Li4Cl3Br [C2/m], -1.2% biaxial strain in the (010) plane by DFT (PBEsol) -> energy relative to the unstrained cell 1.297 meV/atom, mean in-plane stress, positive in tension -0.893 GPa
AgCo [P-6m2], -3% strain applied along the [11-20] axis by MACE-MPA-0 (machine-learned potential) -> energy relative to the unstrained cell 7.281 meV/atom, uniaxial stress, positive in tension -5.630 GPa
AlLiNa2H6 [Fm-3m], -1% strain applied along the [110] axis by DFT (PBEsol) -> energy relative to the unstrained cell 0.281 meV/atom, uniaxial stress, positive in tension -0.737 GPa
AlScO3 [C2/m], +4.5% biaxial (001) strain at constant perpendicular cell length by PET-OMat-S (machine-learned potential) -> energy relative to the unstrained cell 49.29 meV/atom, mean in-plane stress, positive in tension 13.70 GPa